DFT results

At the PET-OMat-S (machine-learned potential) level, Cd substituting for Sn (Cd(Sn)) (next to 6 In and 6 Sn) in In7Sn5 [Pmm2] (1 in 15) shows a ΔE_sub of 0.0 eV.

At the LDA level, a neutral vacancy on the Se sublattice (V(Se)) (next to 4 Cu) in ordered Cu2Te0.5Se2.5 [Pmmn] (40-atom cell) shows a density of electronic states g(E) within roughly 0.4 eV on either side of the Fermi level of 0.507 states/eV per atom.